DFT results

ferroelectric orthorhombic HfO₂, N-Sr pair (NO–SrHf), charge 0, spin 1/2, on the O site with 3 Hf at a mean 2.10 Å, about C1 symmetry, nucleus: O with 3 Hf at 2.06 to 2.15 Å, 2.65 Å from the atom with the most spin
functional: r2SCAN on HSE06 geometries
remark: the electron may be partly the host's own
¹⁷O C_Q: 2.30 MHz
Voronoi atomic spin population ρ: 0.035 electrons